Calculated properties

| Formula | Functional | Remark | Result |
|---|---|---|---|
| V₃Si on an amorphous ZrO₂ substrate | r²SCAN | a learned potential made the glass; this method failed a lab check: effective work function on HfO₂ | effective work function of the metal on the dielectric 3.973 eV |
| crystalline RuTi on an amorphous HfSiO₄ substrate, with 4.5 O/nm² at the interface | r²SCAN | a learned potential made the glass; this method failed its lab check | effective work function of the metal on the dielectric 4.497 eV |
| AlRu on an amorphous SiO₂ substrate | r²SCAN | a learned potential made the glass | effective work function of the metal on the dielectric 3.988 eV; work function of the separated electrode 4.225 eV; unrelaxed W_ad 0.818 J m-2 |
| Ir₃Os on an amorphous ZrO₂ substrate | r²SCAN | a learned potential made the glass; this method failed a lab check: effective work function on HfO₂ | effective work function of the metal on the dielectric 4.792 eV |
| Pb3Bi on amorphous SiO2 | r²SCAN | a learned potential made the glass | effective work function of the metal on the dielectric 3.899 eV; work function of the separated electrode 3.892 eV; unrelaxed W_ad 0.057 J m-2 |
| MoRu on amorphous HfSiO4 | r²SCAN | a learned potential made the glass; this method failed a lab check: effective work function on HfO₂ | effective work function of the metal on the dielectric 4.320 eV |
| crystalline ZrAlN₂ on an amorphous ZrO₂ substrate, with 7 O/nm² at the interface | r²SCAN | a learned potential made the glass; this method failed its lab check | effective work function of the metal on the dielectric 5.331 eV |
| largely disordered Ba₃Ta on an amorphous Al₂O₃ substrate | r²SCAN | a learned potential made the glass; this method failed its lab check | effective work function of the metal on the dielectric 2.941 eV |
| Re on an amorphous SiO₂ substrate | r²SCAN | a learned potential made the glass | effective work function of the metal on the dielectric 4.220 eV; work function of the separated electrode 4.463 eV; unrelaxed W_ad 1.177 J m-2 |
| largely disordered Pt₃Lu on an amorphous HfO₂ substrate | r²SCAN | a learned potential made the glass; this method failed its lab check | effective work function of the metal on the dielectric 4.642 eV |
| Zr₃Bi on an amorphous SiO₂ substrate | r²SCAN | a learned potential made the glass | effective work function of the metal on the dielectric 4.086 eV; work function of the separated electrode 3.841 eV; unrelaxed W_ad 1.023 J m-2 |
| crystalline V on an amorphous HfO₂ substrate, with 2 O/nm² at the interface | r²SCAN | a learned potential made the glass; this method failed its lab check | effective work function of the metal on the dielectric 3.893 eV |
| largely disordered HfMg on an amorphous HfO₂ substrate, with 7 O/nm² at the interface | r²SCAN | a learned potential made the glass; this method failed its lab check | effective work function of the metal on the dielectric 3.373 eV |
| crystalline Ti₃MoC₄ on an amorphous Al₂O₃ substrate | r²SCAN | a learned potential made the glass; this method failed its lab check | effective work function of the metal on the dielectric 4.433 eV |
| WZn on an amorphous ZrO₂ substrate | r²SCAN | a learned potential made the glass; this method failed a lab check: effective work function on HfO₂ | effective work function of the metal on the dielectric 3.942 eV |
| crystalline Mo₃WN₄ on an amorphous ZrO₂ substrate | r²SCAN | a learned potential made the glass; this method failed its lab check | effective work function of the metal on the dielectric 4.466 eV |
| crystalline Hf on amorphous HfSiO4 with 4.5 O/nm² between them | r²SCAN | a learned potential made the glass; this method failed its lab check | effective work function of the metal on the dielectric 3.958 eV |
| crystalline Cr₃Be on an amorphous ZrO₂ substrate, with 2 O/nm² at the interface | r²SCAN | a learned potential made the glass; this method failed its lab check | effective work function of the metal on the dielectric 3.993 eV |
| largely disordered Zn₃Mo on an amorphous Al₂O₃ substrate, with 4.5 O/nm² at the interface | r²SCAN | a learned potential made the glass; this method failed its lab check | effective work function of the metal on the dielectric 4.526 eV |
| crystalline NbOs on an amorphous HfO₂ substrate, with 7 O/nm² at the interface | r²SCAN | a learned potential made the glass; this method failed its lab check | effective work function of the metal on the dielectric 4.406 eV |
| crystalline MoRe on amorphous Al2O3 with 4.5 O/nm² between them | r²SCAN | a learned potential made the glass; this method failed its lab check | effective work function of the metal on the dielectric 4.546 eV |
| largely disordered CdLa on an amorphous ZrO₂ substrate | r²SCAN | a learned potential made the glass; this method failed its lab check | effective work function of the metal on the dielectric 3.477 eV |
| W₃Cr on an amorphous SiO₂ substrate | r²SCAN | a learned potential made the glass | effective work function of the metal on the dielectric 4.196 eV; work function of the separated electrode 4.281 eV |
| Ta3Mg on amorphous SiO2 | r²SCAN | a learned potential made the glass | effective work function of the metal on the dielectric 3.568 eV; work function of the separated electrode 3.376 eV; unrelaxed W_ad 1.870 J m-2 |
| CaRu on an amorphous HfO₂ substrate | r²SCAN | a learned potential made the glass; this method failed a lab check: effective work function on HfO₂ | effective work function of the metal on the dielectric 3.317 eV |
| largely disordered AgLa on an amorphous Al₂O₃ substrate, with 2 O/nm² at the interface | r²SCAN | a learned potential made the glass; this method failed its lab check | effective work function of the metal on the dielectric 2.956 eV |
| largely disordered La on an amorphous HfSiO₄ substrate, with 4.5 O/nm² at the interface | r²SCAN | a learned potential made the glass; this method failed its lab check | effective work function of the metal on the dielectric 3.524 eV |
| AgCo on an amorphous Al₂O₃ substrate | r²SCAN | a learned potential made the glass; this method failed a lab check: effective work function on HfO₂ | effective work function of the metal on the dielectric 4.083 eV |
| crystalline Ta₃Hf on an amorphous HfO₂ substrate, with 4.5 O/nm² at the interface | r²SCAN | a learned potential made the glass; this method failed its lab check | effective work function of the metal on the dielectric 3.677 eV |
| Pb₃Tc on an amorphous Al₂O₃ substrate | r²SCAN | a learned potential made the glass; this method failed a lab check: effective work function on HfO₂ | effective work function of the metal on the dielectric 4.112 eV |
| largely disordered HfV on an amorphous ZrO₂ substrate, with 7 O/nm² at the interface | r²SCAN | a learned potential made the glass; this method failed its lab check | effective work function of the metal on the dielectric 3.502 eV |
| In₃Mo on an amorphous Al₂O₃ substrate | r²SCAN | a learned potential made the glass; this method failed a lab check: effective work function on HfO₂ | effective work function of the metal on the dielectric 3.942 eV |